{"compound": "gas-phase dissociative ionization e⁻ + CuCp(NH3) → Cu(NH3) + Cp⁺ + 2 e⁻", "method": "PBE0-D3(BJ)//ωB97X-D3(BJ)", "remark": "not checked against measurements", "0 K thermochemical limit for the reaction [eV]": 11.34}
{"compound": "gas-phase ion-pair formation e⁻ + ZrCpMe2 → ZrCpMe⁺ + CH3⁻ + e⁻", "method": "CCSD(T)//ωB97X-D3(BJ)", "remark": "not checked against measurements", "0 K thermochemical limit for the reaction [eV]": 8.76}
{"compound": "the gas-phase ion-pair formation e⁻ + TiF2(OH) → TiF2⁺ + OH⁻ + e⁻", "method": "r²SCAN-D4//ωB97X-D3(BJ)", "remark": "not checked against measurements", "0 K thermochemical limit for the reaction [eV]": 11.45}
{"compound": "the gas-phase dissociative electron attachment e⁻ + SiH3(SiMe3) → SiH2(SiMe3)⁻ + H", "method": "B2GP-PLYP-D3(BJ)//ωB97X-D3(BJ)", "remark": "not checked against measurements", "0 K thermochemical limit for the reaction [eV]": 2.21}
{"compound": "dissociative electron ionisation of an isolated V(OH)2 molecule into V(OH)⁺, neutral OH and 2 outgoing electrons", "method": "ωB97M-V//ωB97X-D3(BJ)", "remark": "not checked against measurements", "0 K thermochemical limit for the reaction [eV]": 11.86}
{"compound": "gas-phase reaction e + Hf(GeH3)Cl3 → GeH3⁺ + HfCl3 + 2e", "method": "B2GP-PLYP-D3(BJ)//ωB97X-D3(BJ)", "remark": "not checked against measurements", "0 K thermochemical limit for the reaction [eV]": 10.67}
{"compound": "dissociative electron ionisation of an isolated CBr2I molecule giving neutral CBrI, Br⁺ and 2 outgoing electrons", "method": "ωB97M-V//ωB97X-D3(BJ)", "remark": "not checked against measurements", "0 K thermochemical limit for the reaction [eV]": 14.07}
{"compound": "gas-phase dissociative electron attachment e⁻ + InHMeCl → InHCl + CH3⁻", "method": "PBE0-D3(BJ)//ωB97X-D3(BJ)", "remark": "not checked against measurements", "0 K thermochemical limit for the reaction [eV]": 2.67}
{"compound": "gas-phase electron-impact dissociative ionization SnClI2 + e⁻ → SnI2⁺ (rearranged) + Cl + 2e⁻", "method": "B2GP-PLYP-D3(BJ)//ωB97X-D3(BJ)", "remark": "not checked against measurements", "0 K thermochemical limit for the reaction [eV]": 10.67}
{"compound": "V(CF3)Cl2⁻ + Cl dissociation channel of electron attachment to an isolated V(CF3)Cl3 molecule", "method": "PBE0-D3(BJ)//ωB97X-D3(BJ)", "remark": "not checked against measurements", "0 K thermochemical limit for the reaction [eV]": 0.23}
{"compound": "gas-phase dissociative electron attachment e⁻ + Ta(OMe)2 → Ta(OMe) + OCH3⁻", "method": "CCSD(T)//ωB97X-D3(BJ)", "remark": "not checked against measurements; a ground state's spin is unsure; spin-contaminated", "0 K thermochemical limit for the reaction [eV]": 3.93}
{"compound": "the gas-phase dissociative electron attachment e⁻ + SnH(NMe2)2 → Sn(NMe2)2⁻ + H", "method": "B2GP-PLYP-D3(BJ)//ωB97X-D3(BJ)", "remark": "not checked against measurements", "0 K thermochemical limit for the reaction [eV]": 0.63}
{"compound": "fragmentation of gaseous Mg(SiH3)Cl into MgCl and SiH3⁻ upon electron capture", "method": "ωB97M-V//ωB97X-D3(BJ)", "remark": "not checked against measurements", "0 K thermochemical limit for the reaction [eV]": 1.17}
{"compound": "dissociative electron ionisation of an isolated RuHF2 molecule giving neutral RuF2, H⁺ and 2 outgoing electrons", "method": "CCSD(T)//ωB97X-D3(BJ)", "remark": "not checked against measurements", "0 K thermochemical limit for the reaction [eV]": 15.91}
{"compound": "electron-induced ion-pair dissociation of gaseous Rh(SiH3)(CO)3 into SiH3⁺ and Rh(CO)3⁻", "method": "r²SCAN-D4//ωB97X-D3(BJ)", "remark": "not checked against measurements", "0 K thermochemical limit for the reaction [eV]": 8.52}
{"compound": "F⁻ + W(OH)⁺ ion-pair channel of gas-phase WF(OH) under electron impact", "method": "r²SCAN-D4//ωB97X-D3(BJ)", "remark": "not checked against measurements; a ground state's spin is unsure", "0 K thermochemical limit for the reaction [eV]": 10.09}
{"compound": "gas-phase dissociative ionization e⁻ + SiH2MeCl → SiHMeCl⁺ + H + 2 e⁻", "method": "B2GP-PLYP-D3(BJ)//ωB97X-D3(BJ)", "remark": "not checked against measurements", "0 K thermochemical limit for the reaction [eV]": 11.03}
{"compound": "gas-phase dissociative electron attachment e⁻ + Ru(dmae)2 → Ru(dmae)⁻ + dmae", "system": "dmae: 2-dimethylaminoethoxo", "method": "r²SCAN-D4//ωB97X-D3(BJ)", "remark": "not checked against measurements; a ground state's spin is unsure", "0 K thermochemical limit for the reaction [eV]": 4.28}
{"compound": "gas-phase dissociative ionization e⁻ + BH(NMe2) → BH + NMe2⁺ + 2 e⁻", "method": "ωB97M-V//ωB97X-D3(BJ)", "remark": "not checked against measurements; a ground state's spin is unsure; the ion is taken intact, though it has a lower isomer", "0 K thermochemical limit for the reaction [eV]": 13.39}
{"compound": "gas-phase dissociative ionization e⁻ + SeMe(SH) → Se(SH)⁺ + CH3 + 2 e⁻", "method": "ωB97M-V//ωB97X-D3(BJ)", "remark": "not checked against measurements; a ground state's spin is unsure", "0 K thermochemical limit for the reaction [eV]": 11.46}
{"compound": "the gas-phase dissociative ionization e⁻ + Al(SiH3)3 → Al(SiH3)2 + SiH3⁺ + 2 e⁻", "method": "r²SCAN-D4//ωB97X-D3(BJ)", "remark": "not checked against measurements", "0 K thermochemical limit for the reaction [eV]": 11.00}
{"compound": "Cl⁻ + NbCl⁺ ion-pair channel of gas-phase NbCl2 under electron impact", "method": "B2GP-PLYP-D3(BJ)//ωB97X-D3(BJ)", "remark": "not checked against measurements", "0 K thermochemical limit for the reaction [eV]": 8.71}
{"compound": "gas-phase dissociative ionization e⁻ + B(tBu)Cl2 → B(tBu)Cl⁺ + Cl + 2 e⁻", "method": "r²SCAN-D4//ωB97X-D3(BJ)", "remark": "not checked against measurements", "0 K thermochemical limit for the reaction [eV]": 11.57}
{"compound": "fragmentation of gaseous Ni(O2CH)2 into Ni(O2CH) and O2CH⁻ upon electron capture", "method": "B2GP-PLYP-D3(BJ)//ωB97X-D3(BJ)", "remark": "not checked against measurements; a ground state's spin is unsure", "0 K thermochemical limit for the reaction [eV]": 0.30}